crystal & system & functional & remark & orientationally averaged ε_∞ \\
\hline
Ga-doped, O-deficient tetragonal ZrO2 (P42/nmc) with Ga on 6.25% of cation sites and compensating vacancies on 1.56% of O sites & polar-phase (111) in-plane lattice, ε_∥ = -2%, this phase in its lowest-energy epitaxial orientation, single quasirandom Zr30Ga2O63 supercell & LDA & not checked against measurements & 5.47 \\
Ga/V co-doped tetragonal ZrO2 (P42/nmc) with 6.25% Ga and 6.25% V on the cation sites & cell and ions relaxed to zero stress, single Zr28Ga2V2O64 SQS cell & LDA & not checked against measurements; the tetragonal cell is distorted, and is tetragonal only on average & 5.57 \\
Y-doped, O-deficient tetragonal Hf0.5Zr0.5O2 (P42/nmc) with Y on 6.25% of cation sites and compensating vacancies on 1.56% of O sites & polar-phase (111) in-plane lattice, ε_∥ = -1%, this phase in its lowest-energy epitaxial orientation, single quasirandom Hf15Zr15Y2O63 supercell & r2SCAN+rVV10 & not checked against measurements; the tetragonal cell is distorted, and is tetragonal only on average & 4.85 \\
Pr-doped, O-deficient tetragonal ZrO2 (P42/nmc) with Pr on 6.25% of cation sites and compensating vacancies on 1.56% of O sites & cell and ions relaxed to zero stress, single Zr30Pr2O63 SQS cell & r2SCAN+rVV10 & not checked against measurements & 5.05 \\
germanium-doped tetragonal-phase ZrO2 (P42/nmc), doping level 6.25% of cation sites & polar-phase (001) in-plane lattice, ε_∥ = +1%, this phase in its lowest-energy epitaxial orientation, single quasirandom Zr30Ge2O64 supercell & r2SCAN+rVV10 & not checked against measurements; the tetragonal cell is distorted, and is tetragonal only on average & 4.95 \\
tetragonal (P42/nmc) HfO2 with N on 3.12% of the anion sites and F on 3.12% of the anion sites & no applied stress or strain, modeled with a Hf32O60N2F2 cell & r2SCAN & not checked against measurements; the tetragonal cell is distorted, and is tetragonal only on average & 4.72 \\
Gd-doped, O-deficient tetragonal Hf0.5Zr0.5O2 (P42/nmc) with Gd on 12.5% of cation sites and compensating vacancies on 3.12% of O sites & polar-phase (111) in-plane lattice, ε_∥ = 0%, this phase in its lowest-energy epitaxial orientation, single quasirandom Hf14Zr14Gd4O62 supercell & r2SCAN+rVV10 & not checked against measurements; the tetragonal cell is distorted, and is tetragonal only on average; nearer to cubic than to tetragonal & 4.82 \\
La/Nb co-doped tetragonal HfO2 (P42/nmc) with 12.5% La and 12.5% Nb on the cation sites & cell and ions relaxed to zero stress, single Hf24La4Nb4O64 SQS cell & r2SCAN+rVV10 & not checked against measurements; the tetragonal cell is distorted, and is tetragonal only on average & 4.88 \\